Computed values

Within DFT (r2SCAN), diffusion of the interstitial N along the coincidence interface of Si-terminated NiSi2(111) with N-terminated TiN(111) (surface cell ratio 7:12, misorientation 10.9°, ε1 = -2.8% and ε2 = -2.8% in TiN) (remark: this method missed its lab check; an idealized interface) is found to have a segregation energy from the same defect in bulk NiSi2 (negative if bound) of -1.91 eV.